## pair of neutral K and Rh atoms in vacuum, lowest electronic state found, head-on collision, by centre-of-mass energy
scalar-relativistic CCSD(T) results
remark: not checked against measurements
minimum approach distance at an energy of 1000 eV: 0.575 angstrom
minimum approach distance at an energy of 3000 eV: 0.393 angstrom

## an isolated pair of neutral Ga and Kr atoms, lowest electronic state found, head-on collision, by centre-of-mass energy
scalar-relativistic CCSD(T) results
remark: not checked against measurements
minimum approach distance at an energy of 1000 eV: 0.603 angstrom
minimum approach distance at an energy of 3000 eV: 0.419 angstrom

## pair of neutral Si and Ge atoms in vacuum, lowest electronic state found, head-on collision, by centre-of-mass energy
scalar-relativistic Hartree-Fock results
remark: not checked against measurements
minimum approach distance at an energy of 1000 eV: 0.4802 angstrom
minimum approach distance at an energy of 3000 eV: 0.3187 angstrom

## pair of neutral Mg and Lu atoms in vacuum, lowest electronic state found, head-on collision, by centre-of-mass energy
scalar-relativistic LDA results
remark: not checked against measurements
minimum approach distance at an energy of 1 eV: 2.315 angstrom
minimum approach distance at an energy of 3 eV: 2.018 angstrom
minimum approach distance at an energy of 10 eV: 1.634 angstrom
minimum approach distance at an energy of 30 eV: 1.317 angstrom
minimum approach distance at an energy of 100 eV: 1.007 angstrom
minimum approach distance at an energy of 300 eV: 0.750 angstrom

## pair of neutral Fe and Rb atoms in vacuum, lowest electronic state found, head-on collision, by centre-of-mass energy
scalar-relativistic MP2 results
remark: not checked against measurements
minimum approach distance at an energy of 1 eV: 2.075 angstrom
minimum approach distance at an energy of 3 eV: 1.807 angstrom
minimum approach distance at an energy of 100 eV: 1.018 angstrom
minimum approach distance at an energy of 300 eV: 0.801 angstrom
minimum approach distance at an energy of 1000 eV: 0.578 angstrom
minimum approach distance at an energy of 3000 eV: 0.3999 angstrom

## an isolated pair of neutral Ni and I atoms, lowest electronic state found, head-on collision, by centre-of-mass energy
scalar-relativistic MP2 results
remark: not checked against measurements
minimum approach distance at an energy of 1 eV: 1.769 angstrom
minimum approach distance at an energy of 3 eV: 1.700 angstrom
minimum approach distance at an energy of 10 eV: 1.549 angstrom
minimum approach distance at an energy of 30 eV: 1.342 angstrom
minimum approach distance at an energy of 100 eV: 1.089 angstrom

## pair of neutral He and In atoms in vacuum, lowest electronic state found, head-on collision, by centre-of-mass energy
scalar-relativistic PBE0 results
remark: not checked against measurements
minimum approach distance at an energy of 1 eV: 1.856 angstrom
minimum approach distance at an energy of 3 eV: 1.524 angstrom
minimum approach distance at an energy of 10 eV: 1.201 angstrom
minimum approach distance at an energy of 30 eV: 0.936 angstrom
minimum approach distance at an energy of 100 eV: 0.660 angstrom
minimum approach distance at an energy of 300 eV: 0.4521 angstrom

## an isolated pair of neutral Be and Ir atoms, lowest electronic state found, head-on collision, by centre-of-mass energy
scalar-relativistic LDA results
remark: not checked against measurements; lacks spin-orbit coupling, which matters here
minimum approach distance at an energy of 1 eV: 1.388 angstrom
minimum approach distance at an energy of 3 eV: 1.332 angstrom
minimum approach distance at an energy of 10 eV: 1.203 angstrom
minimum approach distance at an energy of 30 eV: 1.009 angstrom
minimum approach distance at an energy of 100 eV: 0.784 angstrom

## pair of neutral Ga and Os atoms in vacuum, lowest electronic state found, head-on collision, by centre-of-mass energy
scalar-relativistic LDA results
remark: not checked against measurements; lacks spin-orbit coupling, which matters here
minimum approach distance at an energy of 1 eV: 1.761 angstrom
minimum approach distance at an energy of 3 eV: 1.700 angstrom
minimum approach distance at an energy of 10 eV: 1.562 angstrom
minimum approach distance at an energy of 30 eV: 1.363 angstrom
minimum approach distance at an energy of 100 eV: 1.110 angstrom

## pair of neutral Pt and Pb atoms in vacuum, lowest electronic state found, head-on collision, by centre-of-mass energy
scalar-relativistic MP2 results
remark: not checked against measurements
minimum approach distance at an energy of 300 eV: 1.058 angstrom

## pair of neutral Ne and Ru atoms in vacuum, lowest electronic state found, head-on collision, by centre-of-mass energy
scalar-relativistic LDA results
remark: not checked against measurements
minimum approach distance at an energy of 1000 eV: 0.4779 angstrom
minimum approach distance at an energy of 3000 eV: 0.3129 angstrom

## pair of neutral H and K atoms in vacuum, lowest electronic state found, head-on collision, by centre-of-mass energy
scalar-relativistic LDA results
remark: not checked against measurements
minimum approach distance at an energy of 1 eV: 1.361 angstrom
minimum approach distance at an energy of 3 eV: 1.210 angstrom
minimum approach distance at an energy of 10 eV: 0.936 angstrom
minimum approach distance at an energy of 30 eV: 0.670 angstrom
minimum approach distance at an energy of 100 eV: 0.4412 angstrom
minimum approach distance at an energy of 300 eV: 0.2653 angstrom

## pair of neutral Rh and In atoms in vacuum, lowest electronic state found, head-on collision, by centre-of-mass energy
scalar-relativistic ωB97M-V results
remark: not checked against measurements
minimum approach distance at an energy of 1000 eV: 0.705 angstrom
minimum approach distance at an energy of 3000 eV: 0.508 angstrom

## pair of neutral Mg and Cd atoms in vacuum, lowest electronic state found, head-on collision, by centre-of-mass energy
scalar-relativistic PBE0 results
remark: not checked against measurements
minimum approach distance at an energy of 1000 eV: 0.517 angstrom
minimum approach distance at an energy of 3000 eV: 0.3469 angstrom

## pair of neutral Mo and W atoms in vacuum, lowest electronic state found, head-on collision, by centre-of-mass energy
scalar-relativistic CCSD(T) results
remark: not checked against measurements; lacks spin-orbit coupling, which matters here
minimum approach distance at an energy of 1 eV: 1.624 angstrom

## pair of neutral Ca and Ir atoms in vacuum, lowest electronic state found, head-on collision, by centre-of-mass energy
scalar-relativistic MP2 results
remark: not checked against measurements
minimum approach distance at an energy of 300 eV: 0.847 angstrom